{"formula": "La3 N3 O4 Ti2", "sg": "Immm, #71", "xc": "r2SCAN", "energy of formation [eV per atom]": -2.77}
{"formula": "potassium magnesium plutonium oxide K₄MgPu₃O₁₂", "sg": "Im3̄m, #229", "xc": "r2SCAN", "energy of formation [eV per atom]": -2.57}
{"formula": "iridium indium silicide Ir₁₂In₂Si₇", "sg": "P6̄, #174", "xc": "r2SCAN", "energy of formation [eV per atom]": -0.52}
{"formula": "yttrium iron rhodium boride Y₂Fe₂Rh₃B₄", "sg": "Fmmm, #69", "xc": "r2SCAN", "energy of formation [eV per atom]": -0.57}
{"formula": "Sr2CoSnO6", "sg": "P4/mmm", "xc": "r²SCAN+U", "energy of formation [eV per atom]": -2.18}
{"formula": "Nb-Zn compound NbZn₅", "sg": "Cmmm, #65", "xc": "r2SCAN", "energy of formation [eV per atom]": -0.10}
{"formula": "potassium nickel technetium oxide KNiTc₂O₈", "sg": "C2/m, #12", "xc": "r²SCAN+U", "energy of formation [eV per atom]": -1.67}
{"formula": "Co-Ni-Cu compound Co₄Ni₁₅Cu", "sg": "P4/mmm, #123", "xc": "r2SCAN", "energy of formation [eV per atom]": 0.02}
{"formula": "Sm-Pd-Ga compound SmPd₂Ga", "sg": "Pnma, #62", "xc": "r2SCAN", "energy of formation [eV per atom]": -0.92}
{"formula": "C3H3F3NNaO3S", "sg": "Pnma", "xc": "r²SCAN+rVV10", "energy of formation [eV per atom]": -1.06}
{"formula": "LiFeWO4Cl", "sg": "P21/m", "xc": "r²SCAN+U", "energy of formation [eV per atom]": -2.02}
{"formula": "Gd1 H1 Ni2 Si1", "sg": "Cmcm, #63", "xc": "r2SCAN", "energy of formation [eV per atom]": -0.71}
{"formula": "Mn-Ni-Ir compound Mn₃NiIr₄", "sg": "Pmmm, #47", "xc": "r2SCAN", "energy of formation [eV per atom]": -0.34}
{"formula": "C20H14Cl6Hg3N4", "sg": "P-1", "xc": "r²SCAN+rVV10", "energy of formation [eV per atom]": -0.12}
{"formula": "BiRe2O6", "sg": "C2/c", "xc": "r2SCAN", "energy of formation [eV per atom]": -1.61}
{"formula": "rubidium calcium europium phosphide Rb₂CaEuP₂", "sg": "P4̄m2, #115", "xc": "r²SCAN+rVV10", "energy of formation [eV per atom]": -0.93}